Calculated properties

optB88-vdW predicts that La$_{2}$Pd$_{2}$Tl (P4/mbm) (4.5 GPa) (remark: doubtful) has a density of states within about 0.2 eV of the Fermi level of 0.539 states/eV per atom.
MS2 predicts that ZrTl$_{6}$ (Fm$\bar{3}$m) (remark: doubtful) has a density of states within about 0.2 eV of the Fermi level of 0.490 states/eV per atom.
LDA predicts that Hf2FeIr2NiAl2 (P-4m2) has a density of states within about 0.2 eV of the Fermi level of 0.529 states/eV per atom.
r2SCAN+D3(BJ) gives Hf2SnS4Te2 (P3m1) (-2.4% biaxial strain in the (0001) plane) a density of states within about 0.2 eV of the Fermi level of 0.255 states/eV per atom, an energy relative to the unstrained cell of 14.01 meV/atom and a mean in-plane stress, positive in tension of -3.645 GPa.
PBEsol predicts that LaTiNi$_{2}$Ge$_{2}$ (P$\bar{3}$m1) (+2% (0001) biaxial strain) has a density of states within about 0.2 eV of the Fermi level of 0.693 states/eV per atom, an energy relative to the unstrained cell of 10.67 meV/atom and a mean in-plane stress, positive in tension of 5.232 GPa.
r2SCAN+SOC gives BaSrMg$_{2}$In$_{6}$ (C222) (-4.5% (001) biaxial strain) a density of states within about 0.2 eV of the Fermi level of 0.319 states/eV per atom.
HSE06 gives Cu3Ga2Sb (P4/mmm) a density of states within about 0.2 eV of the Fermi level of 0.291 states/eV per atom.
LDA predicts that L12 NbRu3 (Pm-3m) has a density of states within about 0.2 eV of the Fermi level of 1.110 states/eV per atom and a mean Fermi velocity of 4.837 10⁵ m/s.
r2SCAN predicts that distrontium copper trioxide (Immm) (-1.5% (100) biaxial strain) has a density of states within about 0.2 eV of the Fermi level of 0.113 states/eV per atom, an energy relative to the unstrained cell of 6.008 meV/atom and a mean in-plane stress, positive in tension of -4.312 GPa.
PBEsol gives Mo$_{2}$RhNi$_{5}$ (Amm2) a density of states within about 0.2 eV of the Fermi level of 0.821 states/eV per atom.
LDA predicts that PdPt$_{4}$ (C2/m) (-0.5% uniaxial deformation along [010]) has a density of states within about 0.2 eV of the Fermi level of 1.900 states/eV per atom.
WC predicts that HfPd$_{2}$Cu (P4/mmm) has a density of states within about 0.2 eV of the Fermi level of 0.314 states/eV per atom and a mean Fermi velocity of 6.210 10⁵ m/s.
HSE06 gives Ti$_{3}$SiGe (Cmcm) a density of states within about 0.2 eV of the Fermi level of 0.545 states/eV per atom, a shear modulus (Hill average) of 62.42 GPa, a Young's modulus (Hill average) of 162.7 GPa, a Poisson's ratio (Hill average) of 0.303, a longitudinal speed of sound in a polycrystal of 6.663 km/s and a transverse speed of sound in a polycrystal of 3.543 km/s.
LDA predicts that Ba5Mg (P4/mmm) has a density of states within about 0.2 eV of the Fermi level of 1.679 states/eV per atom.
mTASK gives CdSnS (P3m1) (+2.4% biaxial strain in the (0001) plane) a density of states within about 0.2 eV of the Fermi level of 0.265 states/eV per atom and a mean Fermi velocity of 6.973 10⁵ m/s.
PBEsol predicts that La5As4Sb (I4/mmm) (+1.5% biaxial strain in the (001) plane, other dimensions held) has a density of states within about 0.2 eV of the Fermi level of 0.097 states/eV per atom, an energy relative to the unstrained cell of 7.051 meV/atom and a mean in-plane stress, positive in tension of 2.484 GPa.
BLYP predicts that MoNi$_{5}$ (Cmmm) has a density of states within about 0.2 eV of the Fermi level of 0.887 states/eV per atom.
WC predicts that YSe2 (P4/nmm) has a density of states within about 0.2 eV of the Fermi level of 0.160 states/eV per atom.
PBEsol gives Cd$_{7}$Cu (Fmmm) (with the lattice vectors of Ag$_{7}$Cu) a density of states within about 0.2 eV of the Fermi level of 0.316 states/eV per atom.
PBEsol predicts that TiCu$_{5}$ (F$\bar{4}$3m) (+1.5% uniaxial deformation along [110]) has a density of states within about 0.2 eV of the Fermi level of 0.703 states/eV per atom, an energy relative to the unstrained cell of 1.624 meV/atom and a uniaxial stress, positive in tension of 2.764 GPa.
PBEsol gives NbCo3Te4 (P-43m) a density of states within about 0.2 eV of the Fermi level of 0.760 states/eV per atom.
r2SCAN gives SrPdGa (P-62m) a density of states within about 0.2 eV of the Fermi level of 0.514 states/eV per atom, an elastic constant C11 of 59.41 GPa, an elastic constant C12 of 62.27 GPa, an elastic constant C13 of 52.89 GPa, an elastic constant C33 of 102.5 GPa and an elastic constant C44 of 34.28 GPa.
PBEsol gives aluminium diboride (P6/mmm) (+3% axial strain along [11$\bar{2}$0] at fixed cross-section) a density of states within about 0.2 eV of the Fermi level of 0.124 states/eV per atom, an energy relative to the unstrained cell of 13.05 meV/atom and a uniaxial stress, positive in tension of 16.19 GPa.
HSE06 predicts that tungsten diarsenide (Cmc2$_{1}$) has a density of states within about 0.2 eV of the Fermi level of 0.115 states/eV per atom.
PBEsol predicts that Fe$_{6}$CN$_{2}$ (P$\bar{3}$1m) has a density of states within about 0.2 eV of the Fermi level of 0.989 states/eV per atom, a spin polarisation near the Fermi level of -50.34 %, a shear modulus (Hill average) of 91.48 GPa, a Young's modulus (Hill average) of 246.2 GPa, an elastic constant C11 of 363.0 GPa and an elastic constant C12 of 171.9 GPa.
r2SCAN gives MoMnNi$_{2}$ (I4/mmm) (remark: doubtful) a density of states within about 0.2 eV of the Fermi level of 0.640 states/eV per atom, a mean Fermi velocity of 3.368 10⁵ m/s, a spin polarisation near the Fermi level of -32.29 %, a shear modulus (Hill average) of 94.26 GPa, a Young's modulus (Hill average) of 242.6 GPa and an elastic constant C11 of 232.2 GPa.
v2-sregTM gives Ca$_{2}$Mg$_{2}$AgAu$_{3}$Zn$_{2}$ (C2) (with the lattice vectors of Sr$_{2}$Mg$_{2}$AgAu$_{3}$Zn$_{2}$) a density of states within about 0.2 eV of the Fermi level of 0.426 states/eV per atom.
r2SCAN gives Hf$_{2}$TaVSi$_{4}$ (Pmm2) a density of states within about 0.2 eV of the Fermi level of 0.466 states/eV per atom.
BLYP gives MgLaIrGe$_{2}$ (I$\bar{4}$m2) (+3.6% uniaxial deformation along [001]) a density of states within about 0.2 eV of the Fermi level of 0.538 states/eV per atom, an energy relative to the unstrained cell of 7.780 meV/atom and a uniaxial stress, positive in tension of 3.053 GPa.
r2SCAN predicts that Mg$_{3}$La$_{3}$Pt$_{2}$Pd (P$\bar{6}$2m) (-0.5% (0001) biaxial strain) has a density of states within about 0.2 eV of the Fermi level of 0.721 states/eV per atom, an energy relative to the unstrained cell of 0.254 meV/atom and a mean in-plane stress, positive in tension of -0.386 GPa.
r2SCAN gives V$_{2}$Mn$_{3}$CoPb$_{2}$ (R3m) (remark: doubtful: the average over energy may be far from the value at the Fermi level itself, and can even change the other way) a density of states within about 0.2 eV of the Fermi level of 0.494 states/eV per atom.
HSEsol gives Hf$_{6}$NiBi$_{2}$ (P$\bar{6}$2m) a density of states within about 0.2 eV of the Fermi level of 0.433 states/eV per atom.